Computed values

Calculations on one Ni atom on free-standing single-layer 1H-MoS₂ with 2 S vacancies at nearest separation across the two faces, at +2% (tensile) biaxial strain with HSE06+rVV10 on r2SCAN+rVV10 geometries (remark: the same calculation in r2SCAN+rVV10 missed its lab check; the top is a crossing of two electronic states) yield an energy relative to the free atom (at the transition state for passing through) of -2.12 eV and an energy relative to an adatom on the pristine sheet (at the transition state for passing through) of 0.26 eV.
Calculations on Zr adatom on free-standing O-doped 1H-MoS₂ monolayer (one upper-face S replaced by O) with HSE06+rVV10 on r2SCAN+rVV10 geometries (remark: the same calculation in r2SCAN+rVV10 missed its lab check) yield an energy relative to the free atom (at the transition state for passing through) of -1.90 eV and an energy relative to an adatom on the pristine sheet (at the transition state for passing through) of 1.23 eV.
Calculations on Mg single atom + V_S(top) in free-standing 1T-SnS₂ monolayer with rev-vdW-DF2 on r2SCAN+rVV10 geometries (remark: the same calculation in r2SCAN+rVV10 missed its lab check) yield an energy relative to the free atom (at the transition state for passing through) of -1.46 eV and an energy relative to an adatom on the pristine sheet (at the transition state for passing through) of 0.68 eV.
Calculations on single Nb atom on a pristine 2D GaSe sheet, one monolayer thick and freestanding with r2SCAN+rVV10 (remark: this method missed its lab check; the top is a crossing of two electronic states; the highest hop lies on one face, not in the crossing) yield an energy relative to the free atom (at the transition state for passing through) of -1.26 eV and an energy relative to bulk Nb (at the transition state for passing through) of 5.50 eV.
Calculations on W single atom + V_S(top) in free-standing 1T-PtS₂ monolayer with rev-vdW-DF2 on r2SCAN+rVV10 geometries (remark: the same calculation in r2SCAN+rVV10 missed its lab check) yield an energy relative to the free atom (at the transition state for passing through) of -2.53 eV.
With rev-vdW-DF2 on r2SCAN+rVV10 geometries, we obtain for one Pd atom on free-standing pristine monolayer 1T-HfSe2 (remark: the same calculation in r2SCAN+rVV10 missed its lab check; may not be converged) an energy relative to the free atom (at the transition state for passing through) of -1.63 eV.
With RPBE on r2SCAN+rVV10 geometries, we obtain for Zn adatom on free-standing graphene with a F-passivated six-atom pore (one ring missing), one F on each of the 6 rim atoms (remark: the same calculation in r2SCAN+rVV10 missed its lab check) an energy relative to the free atom (at the transition state for passing through) of 4.24 eV and an energy relative to an adatom on the pristine sheet (at the transition state for passing through) of 4.14 eV.
Calculations on single Al atom on freestanding monolayer 1H-MoS₂ with one Mo and three adjacent S atoms removed from the upper face with RPBE on r2SCAN+rVV10 geometries (remark: the same calculation in r2SCAN+rVV10 missed its lab check; the top is a crossing of two electronic states) yield an energy relative to the free atom (at the transition state for passing through) of -3.45 eV and an energy relative to an adatom on the pristine sheet (at the transition state for passing through) of -2.46 eV.
Calculations on single Fe atom on freestanding 1T-PtS₂ monolayer with two S vacancies at nearest sites on opposite faces with RPBE on r2SCAN+rVV10 geometries (remark: the same calculation in r2SCAN+rVV10 missed its lab check; the empty opening is metastable) yield an energy relative to the free atom (at the transition state for passing through) of -2.76 eV and an energy relative to an adatom on the pristine sheet (at the transition state for passing through) of -1.10 eV.
With RPBE on r2SCAN+rVV10 geometries, we obtain for one bismuth atom on an unsupported 1H-WS₂ monolayer with a pair of sulfur vacancies stacked directly above one another in the two faces (remark: the same calculation in r2SCAN+rVV10 missed its lab check) an energy relative to the free atom (at the transition state for passing through) of 4.53 eV and an energy relative to an adatom on the pristine sheet (at the transition state for passing through) of 4.46 eV.
Calculations on Ti single atom + V_S(top) in free-standing 1T-PtS₂ monolayer with r2SCAN+rVV10 (remark: this method missed its lab check; the top is a crossing of two electronic states) yield an energy relative to the free atom (at the transition state for passing through) of -3.64 eV and an energy relative to bulk Ti (at the transition state for passing through) of 1.24 eV.
With r2SCAN+rVV10, we obtain for one Cl atom on free-standing monolayer h-BN with a divacancy (remark: r2SCAN+rVV10 missed the one such barrier measured; bonds of the sheet break open) an energy relative to the free atom (at the transition state for passing through) of -3.73 eV, an energy relative to ½ Cl2 (at the transition state for passing through) of -2.44 eV and an energy relative to an adatom on the pristine sheet (at the transition state for passing through) of -3.10 eV.
Calculations on Mg single atom + V_Se(top) in free-standing 1T-HfSe₂ monolayer with RPBE on r2SCAN+rVV10 geometries (remark: the same calculation in r2SCAN+rVV10 missed its lab check; may not be converged) yield an energy relative to the free atom (at the transition state for passing through) of 1.28 eV and an energy relative to an adatom on the pristine sheet (at the transition state for passing through) of 2.07 eV.
With RPBE on r2SCAN+rVV10 geometries, we obtain for one Ir atom on free-standing monolayer 1H-WS2 with O in place of one S of the upper face (remark: the same calculation in r2SCAN+rVV10 missed its lab check) an energy relative to the free atom (at the transition state for passing through) of 2.05 eV and an energy relative to an adatom on the pristine sheet (at the transition state for passing through) of 4.11 eV.
Calculations on single Na atom on freestanding 1T-SnS₂ monolayer with two S vacancies at nearest sites on opposite faces with HSE06+rVV10 on r2SCAN+rVV10 geometries (remark: the same calculation in r2SCAN+rVV10 missed its lab check) yield an energy relative to the free atom (at the transition state for passing through) of -0.63 eV and an energy relative to an adatom on the pristine sheet (at the transition state for passing through) of 1.57 eV.
With RPBE on rev-vdW-DF2 geometries, we obtain for single Sc atom on S-deficient freestanding monolayer 1H-NbS₂, one S atom removed from the top surface (remark: the same calculation in r2SCAN+rVV10 missed its lab check) an energy relative to the free atom (at the transition state for passing through) of -3.04 eV and an energy relative to an adatom on the pristine sheet (at the transition state for passing through) of 3.12 eV.
Calculations on single Sb atom on freestanding monolayer 1H-MoSe₂ with a V_Mo defect with RPBE on r2SCAN+rVV10 geometries (remark: the same calculation in r2SCAN+rVV10 missed its lab check; the top is a crossing of two electronic states) yield an energy relative to the free atom (at the transition state for passing through) of -0.81 eV and an energy relative to an adatom on the pristine sheet (at the transition state for passing through) of -0.89 eV.
With r2SCAN+rVV10, we obtain for one Mn atom on free-standing monolayer 1T-HfSe2 with two Se vacancies, one in each face and as close as they can be (remark: this method missed its lab check; the top is a crossing of two electronic states; the empty opening is metastable) an energy relative to the free atom (at the transition state for passing through) of -1.44 eV, an energy relative to bulk Mn (at the transition state for passing through) of 2.02 eV and an energy relative to an adatom on the pristine sheet (at the transition state for passing through) of 0.64 eV.
With r2SCAN+rVV10, we obtain for one Se atom on free-standing monolayer h-BN with a divacancy (remark: r2SCAN+rVV10 missed the one such barrier measured; bonds of the sheet break open) an energy relative to the free atom (at the transition state for passing through) of -5.63 eV and an energy relative to an adatom on the pristine sheet (at the transition state for passing through) of -5.19 eV.
With RPBE on r2SCAN+rVV10 geometries, we obtain for one Ru atom on free-standing pristine monolayer 1H-MoSe2 (remark: the same calculation in r2SCAN+rVV10 missed its lab check) an energy relative to the free atom (at the transition state for passing through) of -0.46 eV.
With rev-vdW-DF2 on r2SCAN+rVV10 geometries, we obtain for one indium atom on an unsupported 1H-MoTe₂ monolayer with a pair of tellurium vacancies stacked directly above one another in the two faces (remark: the same calculation in r2SCAN+rVV10 missed its lab check; the top is a crossing of two electronic states) an energy relative to the free atom (at the transition state for passing through) of -0.95 eV and an energy relative to an adatom on the pristine sheet (at the transition state for passing through) of 0.20 eV.
With HSE06+rVV10 on r2SCAN+rVV10 geometries, we obtain for single titanium adatom on suspended monolayer WSe₂ (1H polytype) without defects (remark: the same calculation in r2SCAN+rVV10 missed its lab check; the highest hop lies on one face, not in the crossing) an energy relative to the free atom (at the transition state for passing through) of -0.50 eV.
Calculations on Ta single atom + V_S(top) in free-standing 1T-PtS₂ monolayer with HSE06+rVV10 on r2SCAN+rVV10 geometries (remark: the same calculation in r2SCAN+rVV10 missed its lab check; may not be converged) yield an energy relative to the free atom (at the transition state for passing through) of -4.28 eV.
With RPBE on r2SCAN+rVV10 geometries, we obtain for single zirconium adatom on suspended monolayer MoTe₂ (1H polytype) without defects (remark: the same calculation in r2SCAN+rVV10 missed its lab check; the top is a crossing of two electronic states) an energy relative to the free atom (at the transition state for passing through) of -1.30 eV.
Calculations on Ni adatom on free-standing O-doped 1H-MoSe₂ monolayer (one upper-face Se replaced by O) with HSE06+rVV10 on r2SCAN+rVV10 geometries (remark: the same calculation in r2SCAN+rVV10 missed its lab check; the path crosses beside the opening) yield an energy relative to the free atom (at the transition state for passing through) of -0.62 eV and an energy relative to an adatom on the pristine sheet (at the transition state for passing through) of 1.35 eV.
With HSE06+rVV10 on r2SCAN+rVV10 geometries, we obtain for one Li adatom on freestanding perfect 1H-MoS₂ monolayer with the in-plane lattice expanded by 2% biaxially (remark: the same calculation in r2SCAN+rVV10 missed its lab check; the saddle is unconfirmed) an energy relative to the free atom (at the transition state for passing through) of 1.21 eV.
Calculations on one Hf atom on a free-standing h-BN sheet, one layer thick, with a 21.8° grain boundary built from 5-7 dislocation cores with B-B bonds with rev-vdW-DF2 on r2SCAN+rVV10 geometries (remark: the same calculation in r2SCAN+rVV10 missed its lab check; an electronic state is unsure) yield an energy relative to the free atom (at the transition state for passing through) of 1.05 eV and an energy relative to an adatom on the pristine sheet (at the transition state for passing through) of 1.82 eV.
With r2SCAN+rVV10, we obtain for Re single atom + V_Se(top) in free-standing 1T-PtSe₂ monolayer (remark: this method missed its lab check; a second code binds it more weakly) an energy relative to the free atom (at the transition state for passing through) of -3.52 eV.
Calculations on one chromium atom on an unsupported 1H-WSe₂ monolayer with a pair of selenium vacancies stacked directly above one another in the two faces with HSE06+rVV10 on r2SCAN+rVV10 geometries (remark: the same calculation in r2SCAN+rVV10 missed its lab check; the top is a crossing of two electronic states) yield an energy relative to the free atom (at the transition state for passing through) of 0.80 eV and an energy relative to an adatom on the pristine sheet (at the transition state for passing through) of 1.55 eV.
With r2SCAN+rVV10, we obtain for Pt adatom on a free-standing GaSe monolayer containing a single top-layer Se vacancy (remark: this method missed its lab check; the path crosses beside the opening) an energy relative to the free atom (at the transition state for passing through) of -3.71 eV and an energy relative to bulk Pt (at the transition state for passing through) of 2.40 eV.
Calculations on one W atom on free-standing pristine monolayer GaSe with HSE06+rVV10 on r2SCAN+rVV10 geometries (remark: the same calculation in r2SCAN+rVV10 missed its lab check; the top is a crossing of two electronic states) yield an energy relative to the free atom (at the transition state for passing through) of -0.67 eV.
With RPBE on r2SCAN+rVV10 geometries, we obtain for one Cr atom on free-standing monolayer 1H-MoS2 with Re in place of one Mo (remark: the same calculation in r2SCAN+rVV10 missed its lab check; the top is a crossing of two electronic states) an energy relative to the free atom (at the transition state for passing through) of 0.63 eV and an energy relative to an adatom on the pristine sheet (at the transition state for passing through) of 1.46 eV.